Formula  Space group  Method  Current spin polarization (I_maj − I_min)/(I_maj + I_min) [%]  ω_p,min over all directions [eV]  Maximum directional plasma frequency ω_p,max [eV]  Electron mean free path–resistivity product λρ_0 [10⁻¹⁶ Ω m²]  ρ_0λ along the optimal transport axis [10⁻¹⁶ Ω m²]  (ρλ)_max (worst axis) [10⁻¹⁶ Ω m²]
HfZr₂Pd  #63  r²SCAN  0.00  2.28  2.61  20.5  18.3  23.9